DFT results

Task: estimate the DFT-r2SCAN result for orthorhombic ScGa₂AlN₄ (scandium gallium aluminum nitride) (space group Pmm2, No. 25).
Answer: average volume per atom 11.9 A^3/atom

Task: estimate the DFT-PBEsol result for tetragonal Rb₂ScCl₅ (rubidium scandium chloride) (space group P4/mmm, No. 123) (remark: doubtful).
Answer: harmonic average of the effective mass of holes over crystal directions 1.499 m₀